compound, space group, system, functional, remark, result
zinc-blende InP, -, "tin–carbon defect pair (SnIn–CP), ground-state configuration in each charge state", HSE06 hybrid DFT, -, "relaxation volume (charge 0) -23.5 Å³; slope of the formation energy with tensile biaxial strain in the (001) plane (charge 0) 95 meV/%; slope of the formation energy with tensile strain under uniaxial stress along [110] (charge 0, minimum over orientations) 44 meV/%; slope of the formation energy with tensile strain under uniaxial stress along [110] (charge 0, maximum over orientations) 49 meV/%"
0.25 ML O(hcp)/Ru(0001)-(2×2), -, "C atom (in a molecule with no bond to the surface; bonded to 3 H and Si; 1.5 Å above the adsorbate-free surface's top heavy atom) of intact adsorbed SiMe3(OMe), coverage 0.99 × 10¹⁴ cm⁻²", r2SCAN ΔSCF on r2SCAN+rVV10 geometries, not checked against measurements, "core-level C 1s binding-energy shift (relative to C bonded to 3 H and Si in gaseous SiMe3(OMe), after adding the adsorbate-free surface's work function) -0.80 eV; initial-state part of the C 1s shift (relative to C bonded to 3 H and Si in gaseous SiMe3(OMe), after adding the adsorbate-free surface's work function) 1.70 eV; final-state (screening) part of the C 1s shift (relative to C bonded to 3 H and Si in gaseous SiMe3(OMe), after adding the adsorbate-free surface's work function) -2.50 eV"
the reaction NH3* → NH2* + H* on Mo(110) precovered with 1.8 CH2CHCHCH2 per nm², -, 1.12 nm² cell, optB88-vdW//rev-vdW-DF2, the same calculation in rev-vdW-DF2 missed its lab check on clean surfaces' barriers; the layer has a lower arrangement that the search missed; any barrier to entering the layer is left out, energy of the transition state relative to the gas-phase reactant -0.19 eV
amorphous Ga-Zn-O with Ga:Zn = 1:2, -, "Zn atom (bonded to 5 O; 3.93 Å from the defect) at an O vacancy (charge +2; the missing O was bonded to 3 Zn; nearest metals Zn at 1.8 Å, Zn at 1.9 Å, Ga at 3.0 Å, Ga at 3.1 Å and Ga at 3.2 Å)", r2SCAN meta-GGA, "such values missed their lab check; a learned potential made the glass; includes a lasting rearrangement of the glass; the sign means little, as η is near 1", quadrupole coupling C_Q of ⁶⁷Zn 12.6 MHz; field-gradient asymmetry η 0.92
diffusive transport of oxygen along the Σ3[11̄0](112) symmetric tilt GB in iridium (fcc), -, -, RPBE, the same calculation in r2SCAN missed its lab check, segregation energy from its most stable site in bulk Ir (negative if bound) -0.58 eV
clean (100) face of silicon with p(2×2)-ordered buckled dimers, -, "band of the rock of CH3 bonded to C (mixed with the C-C stretch of CH3 bonded to C; rock of CH3 bonded to N; the lower in wavenumber of 2 such; 3 modes per cell) at the reacting site after the step Hf(NEtMe)4 → Hf(NEtMe)3* + NEtMe*, supercell cross-section 1.2 nm²", r2SCAN+rVV10, the product may have lower forms, harmonic wavenumber (intensity-weighted mean) 1095 cm-1
reaction C5H6* → C5H5* + H* on the Pt(111) surface, -, -, rev-vdW-DF2, not checked against measurements, reaction energy (each species adsorbed separately) -0.17 eV
bare Co(0001), -, "ordered monolayer of the sulfonic acid C6H6O3S (R-SO3H → RSO3* + ½ H2, R = phenyl), 3.17 molecules per nm², 1 per cell", rev-vdW-DF2, -, mean number of bonds to the surface 2 per molecule; mean bond length from the molecule's O to the surface's Co 1.99 Å
cubic SrTiO₃ (Pm-3m) with a 4.17% F fraction on the O sublattice (2.1×10²¹ cm⁻³), -, "periodically repeated neutral dopants, lattice constants fixed at the undoped r2SCAN values, no SOC", TASK on r2SCAN geometries, the same calculation in HSE06 missed its lab check; forms that distort the whole host were lower, computed change in the band gap on doping (between the host-like band edges) 0.257 eV
cubic GaP, -, "ruthenium-on-gallium substitution (RuGa), charge -1, spin 1, about C3v symmetry, nucleus: P with 4 Ga at 2.36 to 2.38 Å, 5.98 Å from the atom with the most spin, mean of 3 alike", HSE06 hybrid DFT, the ground state is unsure, net spin on the atom (in its Voronoi cell) 0.007 electrons; net s spin on the atom (in its PAW sphere) 0.001 electrons; net p spin on the atom (in its PAW sphere) 0.003 electrons
gas-phase dissociative ionization e⁻ + LaCl2(NEt2) → LaCl(NEt2)⁺ (rearranged) + Cl + 2 e⁻, -, -, CCSD(T)//ωB97X-D3(BJ), not checked against measurements, thermochemical threshold energy at 0 K 10.33 eV
amorphous In-Ga-Zn oxide (In:Ga:Zn = 1:3:2), -, "Ga atom (bonded to 4 O; 3.57 Å from the defect) at interstitial H (charge +1; as a hydroxyl; nearest metals Ga at 2.4 Å, Zn at 2.6 Å, In at 3.0 Å, Ga at 3.1 Å and Zn at 3.3 Å)", r2SCAN meta-GGA, such values missed their lab check; a learned potential made the glass, quadrupole coupling C_Q of ⁷¹Ga -20.7 MHz; field-gradient asymmetry η 0.54
zinc-blende GaAs, -, "vacancy–gallium defect pair (VAs–GaAs), spin-1/2 center with charge 0 and roughly C1 symmetry", PBEsol on HSE06 geometries, -, net spin on all the As atoms 0.41 electrons; net spin on all the Ga atoms 0.59 electrons
2H-MoS₂, P6₃/mmc, "tungsten–nitrogen defect pair (WMo–NS), 2H polytype, at the measured lattice, charge -1, Cs symmetry, local vibrational mode: the 2nd highest of 4", DFT (PBEsol), -, harmonic wavenumber 560 cm-1
ZrSi₂, Cmcm, "unsupported Ø 0.42 nm nanowire with [100] axial orientation, made, 3 atoms/cell, cell formula ZrSi₂", r2SCAN meta-GGA, "this method missed its lab check on elements' work functions; magnetic here, unlike the bulk, perhaps spuriously", work function 4.03 eV
a-SiO₂ surface at a coverage of 4.1 OH/nm², -, "band of the O-H stretch of hydrogen-bonded OH bonded to Si (the lower in wavenumber of 2 such; one mode per cell) at the reacting site before the step O-H* + O-MoCl4* → (O)2MoCl3* + HCl (earlier: MoCl5 binds at O-H and loses Cl as HCl), supercell cross-section 1.5 nm²", rev-vdW-DF2, "not checked against measurements; one small patch, and a learned potential made the glass", "infrared intensity (per cell, field normal to the surface) 130 km/mol"
amorphous HfO2 with 6.7 OH per nm², -, "surface Hf atom (bonded to 6 O, and to O of the adsorbate; 3.3 Å below the adsorbate-free surface's top heavy atom) beside intact adsorbed Co(CO)3(NO), coverage 0.84 per nm²", r2SCAN on r2SCAN+rVV10 geometries, "one small patch, and a learned potential made the glass", Bader charge of Hf (ground state) 2.62 e
interstitial Nb in a-SiCN:H with 39 at.% H, -, "q = 0, cell-to-cell mean", r2SCAN meta-GGA, the glass is a bond-switching model, Bader charge of Nb (at the start of migration) 1.74 e; net spin moment (at the start of migration) 1 μB; distance from Nb to its nearest atom (at the start of migration) 1.89 Å; strain energy of the glass (at the start of migration) 7.88 eV
w-AlN, -, "silicon–beryllium defect pair (SiAl–BeAl), ground-state configuration in each charge state", r2SCAN meta-GGA, not checked against measurements, "relaxation volume (charge 0) -7.6 Å³; slope of the formation energy with tensile biaxial strain in the (001) plane (charge 0) 153 meV/%; slope of the formation energy with tensile strain under uniaxial stress along [100] (charge 0, minimum over orientations) 49 meV/%; slope of the formation energy with tensile strain under uniaxial stress along [100] (charge 0, maximum over orientations) 63 meV/%"
reaction SiH₃CH₃* → CH₃* + SiH₃* on Si-terminated TaSi₂(101̄2) precovered with 7.9 CH₃O per nm², -, cell cross-section 1.53 nm^2, RPBE//rev-vdW-DF2, "the layer has a lower arrangement that the search missed; the barrier may be too high, as the path starts above the reactants' lowest state; the surface itself rearranges; counts from the reactant's rearranged layer; the top may be too high, as its layer is in a higher form than the reactant's; the search may have missed a lower arrangement of the layer; may include a further rebuilding of the surface", energy of the transition state relative to the gas-phase reactant 5.21 eV
hydroxylated alpha-Al₂O₃ (0001) carrying 15.3 × 10¹⁴ bridging OH/cm², -, "band of the symmetric Hf-O stretch of O bonded to two Al and Hf (mixed with the Al-O stretch of O bonded to two Al and Hf; skeletal bend at Al bonded to six O; one mode per cell) at the reacting site after the step O-H* + O-Hf(OH)3* → (O)2Hf(OH)2* + H2O (earlier: HfCl4 binds at O-H and loses Cl as HCl, then H2O replaces the grafted group's Cl with OH, releasing HCl (three times)), supercell cross-section 1.4 nm²", r2SCAN+rVV10, such values missed their lab check in r2SCAN+rVV10; the product may have lower forms, harmonic wavenumber 861 cm-1; harmonic wavenumber with D in place of H 873 cm-1
4H-SiC, P6₃mc, "carbon–carbon defect pair (CSi–CSi), 4H polytype, charge +2, on the Si site with 4 C at 1.88 to 1.89 Å, atom: Si with 4 C at 1.86 to 1.96 Å, 2.9 Å from the defect", PBEsol ΔSCF on r2SCAN geometries, such values missed their lab check; the frozen core may make Si's shifts 10 to 20% too large, core-level Si 2p binding-energy shift (relative to the same site in the perfect crystal) 0.84 eV; core-level Si 2p binding-energy shift (relative to the mean over Si's sites in the perfect crystal) 0.82 eV
baddeleyite (ZrO₂), -, "vacancy–yttrium defect pair (VO–YZr), charge +1, on the O site with 3 Zr at 2.05 to 2.16 Å, atom: O with 2 Zr at 2.00 to 2.11 Å and 1 Y at 2.24 Å, 2.2 Å from the defect", HSE06 ΔSCF on r2SCAN geometries, such values missed their lab check, core-level O 1s binding-energy shift (relative to the same site in the perfect crystal) 0.20 eV; core-level O 1s binding-energy shift (relative to the mean over O's sites in the perfect crystal) -0.05 eV
the reaction SiN(C(CH3)(NCH(CH3)2))(CH(CH3)2)* → iPr-amd* + Si* on Ni/Si-terminated NiSi(010) (axes b < a < c), -, "iPr-amd: N,N'-diisopropylacetamidinate", harmonic transition-state theory on RPBE//rev-vdW-DF2, "the surface itself rearranges; may include a sideways shift of the top layer, which this method favours", log10 of the forward rate constant in s⁻¹ (200 °C) 5.3; log10 of the forward rate constant in s⁻¹ (300 °C) 6.5; log10 of the forward rate constant in s⁻¹ (400 °C) 7.3
reaction SiI* + H* → HI* + Si* on Si-terminated NiSi2(111) precovered with 15.6 Si per nm², -, cell cross-section 1.15 nm^2, r2SCAN+rVV10//rev-vdW-DF2, "the same calculation in rev-vdW-DF2 missed its lab check on clean surfaces' barriers; the surface itself rearranges; no saddle, and the path may rise further", energy of the proposed path's top above the separately adsorbed reactants 1.77 eV
OsAl, Pm3̄m, "vacancy-mediated ruthenium diffusion, substitutional on the Al site, paired with V_Al", optB86b-vdW on r2SCAN geometries, not checked against measurements; in the lowest pair an atom of Os has filled the Al vacancy and left its own site empty, solute-vacancy binding energy (positive if they attract) 0.93 eV
antiferrodistortive SrTiO₃, -, "sodium-on-strontium substitution (NaSr), charge -1, atom: O with 2 Ti at 1.92 to 1.95 Å, 1 Na at 2.71 Å and 3 Sr at 2.73 to 2.84 Å, 2.7 Å from the defect", HSE06 ΔSCF on r2SCAN geometries, such values missed their lab check, core-level O 1s binding-energy shift (relative to the same site in the perfect crystal) 0.03 eV; core-level O 1s binding-energy shift (relative to the mean over O's sites in the perfect crystal) 0.02 eV
beta-Ga2O3, C2/m, "vacancy of Ga next to interstitial H, on the Ga site with 4 O neighbours at a mean 1.84 Å, net spin 2 μB at charge +2 and 1 μB at charge +1", HSE06 hybrid DFT, the same atoms are lower as another defect, mass-weighted displacement ΔQ between the charge states (+2/+1) 6.93 amu^½ Å; largest displacement of an atom between the charge states (+2/+1) 0.69 Å
gaseous SnMe3(NiPr2)⁺, -, "doublet, cation of: (diisopropylamido)trimethyltin", ωB97X-D3(BJ), -, Hirshfeld charge on the Sn atom 0.60 e; Hirshfeld charge on each methyl ligand -0.04 e; Hirshfeld charge on the diisopropylamido ligand 0.51 e; Hirshfeld spin population on the Sn atom 0.02; Hirshfeld spin population on each methyl ligand 0; Hirshfeld spin population on the diisopropylamido ligand 0.96
acid hydrolysis of the Al–N bond in the AlN cluster model AlCl₂(H₂O)-NHAl(OH)₂(H₂O) by aqueous H₃O⁺, -, "explicit solvation by 3 extra waters, 1 molar etchant, hydrolytic mechanism", r2SCAN-D4/SMD//B3LYP-D4, "this method missed its lab check; includes the metal's uptake of water; the metal may hold too few waters; forms with a further bridge, which can be much lower, were left out", "Gibbs energy of the reactant complex relative to the separated reactants (25 °C) -21.5 kJ/mol; Gibbs energy of the transition state relative to the separated reactants (Al-N breaks, 25 °C) 24.0 kJ/mol; Gibbs energy of the product complex relative to the separated reactants (25 °C) -89.8 kJ/mol"
Ru₂Al₃, I4/mmm, "vacancy-mediated lanthanum diffusion, Al sublattice, paired with V_Al, rich limits at the elemental references or the onset of spontaneous vacancy formation, other compounds not considered", PBEsol on r2SCAN geometries, the same calculation in r2SCAN missed its lab check; diffusion in real samples may be far faster, activation energy of diffusion with equilibrium vacancies (Ru-rich) 2.97 eV; activation energy of diffusion with equilibrium vacancies (Al-rich) 4.08 eV
reaction Ti(N(CH3)2)4* + H* → Ti(N(CH3)2)3* + HN(CH3)2* on Si-terminated C54-TiSi2(111) precovered with 13.2 H per nm², -, cell cross-section 1.82 nm^2, rev-vdW-DF2, the layer has a lower arrangement that the search missed; the surface itself rearranges; the layer rearranges into a lower form than its reference; the search may have missed a lower arrangement of the layer; may include a further rebuilding of the surface, Ti-N distance in the transition state (breaking bond) 3.82 Å; N-H distance in the transition state (forming bond) 1.49 Å; magnitude of the transition state's imaginary frequency (rigid slab) 1123 cm-1; net Bader charge on the adsorbate in the transition state 0.06 e; zero-point correction to the forward barrier -0.07 eV